DFT results

Formula  Space group  System  Functional  Total energy per atom referenced to zero strain [meV per atom]  Uniaxial normal stress (compression negative) [GPa]
AlCuAg  No. 156  under uniaxial strain of -2.4% in the [0001] direction  EAM (force field)  3.998  -3.419